According to r²SCAN, Cd3BeN2O (space group P4/mmm) (on the lattice of Ca3BeN2O) has a density of electronic states g(E) within roughly 0.2 eV on either side of the Fermi level of 0.090 states/eV per atom. According to HSE06, HfSi (space group #225) has a density of electronic states g(E) within roughly 0.2 eV on either side of the Fermi level of 0.195 states/eV per atom and an average Fermi velocity of 5.652 10⁵ m/s. According to r2SCAN+rVV10+SOC, LaPtSb (space group I41md) has a density of electronic states g(E) within roughly 0.2 eV on either side of the Fermi level of 0.484 states/eV per atom. According to WC, PdAgSn4 (space group P4/mmm) has a density of electronic states g(E) within roughly 0.2 eV on either side of the Fermi level of 0.423 states/eV per atom.